DFT results

With r2SCAN+rVV10, we obtain for C8HS (P1) (no spin) a formation energy from the elements of 0.00 eV atom⁻¹.
Calculations on Ti2CrMn2C2 (I4/mmm) (double counting: fixed, bands: r2scan, kelvin: 600) with r2SCAN+DMFT at 600 K with a fixed double counting, paramagnetic yield a paramagnetic DMFT band gap of 0.0 eV, a maximum persistent local moment μ$_{loc}$ (one Cartesian component, paramagnetic DMFT) of 0.60 Bohr magnetons and a maximum DMFT instantaneous local moment √⟨m_z²⟩ of 2.01 Bohr magnetons.
With r²SCAN, we obtain for Ta$_2$MgO$_5$ (C2/m, no. 12) a computed energy gap of 0.00 eV.
Calculations on Ni$_4$Fe$_2$H (Cmmm, no. 65) with r²SCAN yield a mass density of 8.48 g cm⁻³, an energy relative to competing phases of 44 meV atom⁻¹, a cohesive energy per atom of 4.39 eV atom⁻¹ and a N(E$_F$) of 0.59 per eV per atom.
With r²SCAN, we obtain for Lu3SnB (Pm-3m) a computed energy gap of 0.00 eV.
With r2SCAN+rVV10, we obtain for ThCoLaS$_5$ (Cc, no. 9) a formation energy from the elements of -1.71 eV atom⁻¹.
Calculations on FeMn$_3$Ge$_3$ (P-1, no. 2) with r²SCAN (remark: the magnetic order is undecided) yield a maximum local moment m$_{max}$ of 3.36 Bohr magnetons, a spontaneous magnetization of 0.00 T, an abs(P(E$_F$)) of 0.00 % and a FM stabilisation energy against the most favourable competing order of 0.0 meV per magnetic atom.
Calculations on FeNi$_2$SbO$_6$ (R3, no. 146) with r2SCAN+U yield a formation energy from the elements of -1.50 eV atom⁻¹.
With r2SCAN+rVV10, we obtain for niobium monoselenide (Pnma, no. 62) a mean atomic volume of 21.6 Å3/atom.
Calculations on YRhOsS5 (C2/m) with r2SCAN+rVV10 yield a mean atomic volume of 17.2 Å3/atom.
With r2SCAN+U, we obtain for Ti$_2$Ge$_2$O$_5$ (P2$_1$, no. 4) a formation energy from the elements of -2.44 eV atom⁻¹.
Calculations on Ti2Mn3Sb (P-3m1) with r²SCAN yield a maximum local moment m$_{max}$ of 3.13 Bohr magnetons, a spontaneous magnetization of 0.74 T and an abs(P(E$_F$)) of 62 %.
With r²SCAN, we obtain for ordered AuGa$_{1.5}$Al$_{0.5}$ (Pn-3m, no. 224) a mean atomic volume of 18.5 Å3/atom.
Calculations on zirconium tetrafluoride (C2/m, no. 12) (spin polarisation off) with r2SCAN+rVV10 yield a formation energy from the elements of -4.02 eV atom⁻¹. Experimentally, ZrF4 (C2/c) has a formation enthalpy of -445 kcal/mol (single crystal, 298 K).
With r²SCAN, we obtain for TiLiO$_2$ (Cm, no. 8) an incompressibility of 134 GPa.
Calculations on barium monoferrite (Cc, no. 9) with r2SCAN+U yield a G-modulus of 33 GPa and a Young's modulus (Y) of 89 GPa.